First-principles data

Crystal	Space group	System	Functional	Result	lab value
NiPtCu8	P4/m, tetragonal	+0.8% biaxial strain in the (001) plane	r²SCAN	lowest optical phonon at the zone centre (negative if imaginary) 111.2 cm⁻¹	-
Hf3S	R-3c, rhombohedral	on the lattice of Ti3S	PBEsol	lowest optical phonon at the zone centre (negative if imaginary) 36.64 cm⁻¹	-
AgHg2BSe4	I-4, tetragonal	+1.6% biaxial strain in the (001) plane	r²SCAN	lowest optical phonon at the zone centre (negative if imaginary) 13.99 cm⁻¹	-
α-SnO	P4/nmm	-1% uniaxial strain along [110]	rVV10	lowest optical phonon at the zone centre (negative if imaginary) 107.7 cm⁻¹	-
Ta4Cr3	P6/mmm, hexagonal	-	HSE06	lowest optical phonon at the zone centre (negative if imaginary) 107.2 cm⁻¹	-
Bi2O2Te	I4/mmm	-	PET-OMAD-S (machine-learned potential)	lowest optical phonon at the zone centre (negative if imaginary) 47.44 cm⁻¹	-
VFeCoSi	F-43m, cubic	on the lattice of VFeCoGa	PBEsol	lowest optical phonon at the zone centre (negative if imaginary) 210.7 cm⁻¹	-
CmNi2	Fd-3m	-	r²SCAN	lowest optical phonon at the zone centre (negative if imaginary) 101.8 cm⁻¹	-
Nb3MoRu2	Cmmm, orthorhombic	-0.75% biaxial strain in the (001) plane	PET-MAD-S 1.6 (machine-learned potential)	lowest optical phonon at the zone centre (negative if imaginary) 114.8 cm⁻¹	-
Mg2CdSe2Te	Cmc21	-3% uniaxial strain along [100]	r²SCAN	lowest optical phonon at the zone centre (negative if imaginary) 40.30 cm⁻¹; mean electronic relative permittivity 5.173; long-wavelength refractive index (mean over directions) 2.274	-
SiO2	P6322, hexagonal	-	r2SCAN+D3(BJ)-ATM	lowest optical phonon at the zone centre (negative if imaginary) -30.50 cm⁻¹; mean electronic relative permittivity 2.102; long-wavelength refractive index (mean over directions) 1.450; birefringence (extraordinary less ordinary index) 0.004	SiO2 (amorphous): electronic permittivity = 2.13 (293 K, square of refractive index); SiO2 (amorphous, fused quartz): refractive index = 1.46 (visible); SiO2 (phase not stated): size of the birefringence = 0.009
Mg2AuAg	I-4m2	-	PET-OMAD-S (machine-learned potential)	lowest optical phonon at the zone centre (negative if imaginary) 93.68 cm⁻¹	-
Si4Ge3Sn	Cm	-3% biaxial strain in the (001) plane, other dimensions held	PBEsol	lowest optical phonon at the zone centre (negative if imaginary) -41.77 cm⁻¹	-
La2CoSn	R3m	+0.8% biaxial strain in the (11-20) plane	r²SCAN	lowest optical phonon at the zone centre (negative if imaginary) 82.55 cm⁻¹	-
AgCl	P63/mmc, hexagonal	-	vdW-DF3-opt1	lowest optical phonon at the zone centre (negative if imaginary) -56.46 cm⁻¹	-
Cu2InGaSe4	I-4	+2% uniaxial strain along [110], other dimensions held	PBEsol	lowest optical phonon at the zone centre (negative if imaginary) 60.11 cm⁻¹	-